HSE run on LaNdIn2O2 [Imma] (remark: doubtful: it includes the strain energy of another functional's geometry) finished: energy of mixing from LaInO and NdInO in the P4/nmm structure = -81.96 meV/atom